DFT results

Crystal  Space group  Functional  Direct absorption onset at α = 1 μm⁻¹ [eV]  Calculated absorption onset relative to the band gap [eV]  Direct absorption onset at α = 10 μm⁻¹ [eV]  α$_{direct}$ at λ = 589 nm [per μm]  Limiting efficiency of a 0.5-micrometre-thick solar cell based on the direct absorption spectrum [%]
Li$_{2}$PdP$_{2}$O$_{7}$  Imma, #74  r2SCAN shifted to the HSE06 gap  5.51  2.55  5.66  0.00  0.2
C$_{10}$H$_{15}$Cl  P$\bar{1}$, #2  r2SCAN+rVV10 shifted to the HSE06 gap  6.95  0.30  7.43  0.00  0.0
Na$_{2}$FeGeCl$_{6}$  P1, #1  r2SCAN+U shifted to the HSE06 gap  3.70  0.02  4.00  0.00  0.6
PbIn$_{2}$CrF$_{8}$  P$\bar{1}$, #2  r2SCAN+U shifted to the HSE06 gap  3.63  0.45  4.58  0.00  0.8
RbYHgO3  P21/m  r2SCAN shifted to the HSE06 gap  3.99  0.28  4.38  0.00  0.1
K$_{2}$MgB$_{4}$N$_{4}$H$_{20}$  I4$_{1}$/a, #88  r2SCAN shifted to the HSE06 gap  6.61  0.29  7.44  0.00  0.0
rhombohedral Li2PbMnI6  R3  r2SCAN+U+rVV10 shifted to the HSE06 gap  3.57  0.07  3.78  0.00  1.0
TlBeCl$_{3}$  C2/m, #12  r2SCAN+rVV10 shifted to the HSE06 gap  5.37  0.44  5.77  0.00  0.0
ZnCrF$_{5}$  P2$_{1}$/c, #14  r2SCAN+U shifted to the HSE06 gap  5.18  0.26  7.49  0.00  0.0
Sr$_{2}$Zn$_{3}$F$_{10}$  C2/m, #12  r2SCAN shifted to the HSE06 gap  7.94  1.14  8.68  0.00  0.0
Zn$_{3}$O(SO$_{4}$)$_{2}$  Cmcm, #63  r2SCAN shifted to the HSE06 gap  6.78  1.16  7.64  0.00  0.0
AgAuBr$_{2}$  C2/m, #12  r2SCAN+rVV10 shifted to the HSE06 gap  2.95  0.18  3.48  0.00  4.9
Cs$_{3}$Rb$_{2}$PuO$_{6}$  C2/m, #12  r2SCAN shifted to the HSE06 gap  3.50  0.09  3.59  0.00  1.3
Li$_{2}$ZnF$_{4}$  C2/m, #12  r2SCAN shifted to the HSE06 gap  8.33  0.70  9.19  0.00  0.0
C$_{3}$H$_{6}$K$_{2}$N$_{10}$O$_{4}$  P$\bar{1}$, #2  r2SCAN+rVV10 shifted to the HSE06 gap  4.21  0.14  4.67  0.00  0.0
K3MgCl5  I4/mcm  r2SCAN+rVV10 shifted to the HSE06 gap  6.04  0.24  7.50  0.00  0.0